Calculated properties

Cu interstitial in a-CaMgSi₂O₆, charge q = +1, average of all cells | PBEsol on r2SCAN geometries (remark: not checked against measurements; a learned potential made the glass) | barrier to migrate 10 Å from its lowest site: 1.39 eV
TiO₂ (anatase, 8 f.u. cell, 3 Ce in place of Ti), P1, one SQS, σij = 0 | r2SCAN+rVV10 (remark: not checked against measurements; the anatase cell is probably only metastable; the anatase cell is partly reconstructed; functionals give different forms of the anatase cell; the relaxation didn't fully converge) | mean bond length of Ce: 2.319 Å | shortest bond of Ce: 2.175 Å | effective coordination number of Ce: 7 | largest displacement of Ce from its ideal site: 1.06 Å | mean bond length of Ti: 1.906 Å | shortest bond of Ti: 1.819 Å
third transition state in the aqueous cleavage of the B-O bond of B(OH)2-OSi(OH)3 (a cluster model of borosilicate glass) by H2O2 (keeping its O-O bond), 3 further explicit waters, etchant at 1 mol/L, associative path; at this point: B-O breaks | B3LYP-D4/C-PCM | B-O distance (bond to the leaving group): 1.868 Å | magnitude of the imaginary frequency: 171 cm-1
antiparallel bilayer of SnSe2 on ZrSe2 in AbC CbA stacking, anion positions in capital letters, lowest plane first, strained to remove the lattice mismatch | HSE06-D3(BJ) on r2SCAN+rVV10 geometries (remark: not checked against measurements) | electrostatic potential step (vacuum above minus below): 62.5 mV